1. the reaction CHCCHCCHCHO* → CHCCHCCHCO* + H* on Ru(0001): harmonic transition-state theory on rev-vdW-DF2 (remark: this method missed its lab check on barriers) log10 of the forward rate constant in s⁻¹ (200 °C) 13.0, log10 of the forward rate constant in s⁻¹ (300 °C) 13.0, log10 of the forward rate constant in s⁻¹ (400 °C) 13.1, log10 of the backward rate constant in s⁻¹ (300 °C, per site at unit coverages) 8.4, log10 of the reaction probability per collision from the gas (300 °C) 0.0
2. the reaction CH3CC* + O* → CH2CC* + OH* on Mo(321): harmonic transition-state theory on RPBE//rev-vdW-DF2 log10 of the forward rate constant in s⁻¹ (200 °C, per site at unit coverages) -2.1, log10 of the forward rate constant in s⁻¹ (300 °C, per site at unit coverages) 0.5, log10 of the forward rate constant in s⁻¹ (400 °C, per site at unit coverages) 2.3, log10 of the backward rate constant in s⁻¹ (300 °C, per site at unit coverages) 3.8
3. SiH3OC(CF3)(CHC(CF3)(O))* → SiH2OC(CF3)(CHC(CF3)(O))* + H* on Rh(211): harmonic transition-state theory on r2SCAN+rVV10//rev-vdW-DF2 (remark: the same calculation in rev-vdW-DF2 missed its lab check on barriers; a much lower path may exist; it probably has a faster way to split; no saddle was found on the path; the slab's lower magnetic state isn't used; further bonds break past the saddle) log10 of the forward rate constant in s⁻¹ (200 °C) -11.5, log10 of the forward rate constant in s⁻¹ (300 °C) -6.8, log10 of the forward rate constant in s⁻¹ (400 °C) -3.5, log10 of the backward rate constant in s⁻¹ (300 °C, per site at unit coverages) -23.7, log10 of the reaction probability per collision from the gas (300 °C) -0.2
4. reaction Ir(MeCp)(chd)* → Ir(cyclo[CH2CHCHCHCHCH])(MeCp)* + H* on Ir(111) precovered with 3.7 NH per nm², 1.61 nm² cell, chd: 1,3-cyclohexadiene: harmonic transition-state theory on RPBE//rev-vdW-DF2 (remark: the barrier may be too high, as the path starts above the reactants' lowest state; the layer rearranges into a higher form than its reference, and a lower one may exist; the search may have missed a lower arrangement of the layer; may be too fast, as any rise to the separated fragments isn't counted; the reactant is unbound in this method, so this means little) log10 of the forward rate constant in s⁻¹ (200 °C) -3.3, log10 of the forward rate constant in s⁻¹ (300 °C) -0.6, log10 of the forward rate constant in s⁻¹ (400 °C) 1.4
5. CH2N* dissociation to HCN* and H* on Mo/Si-terminated t-MoSi2(110): harmonic transition-state theory on rev-vdW-DF2 (remark: this method missed its lab check on barriers) log10 of the forward rate constant in s⁻¹ (200 °C) 3.3, log10 of the forward rate constant in s⁻¹ (300 °C) 5.0, log10 of the forward rate constant in s⁻¹ (400 °C) 6.2, log10 of the backward rate constant in s⁻¹ (300 °C, per site at unit coverages) 6.2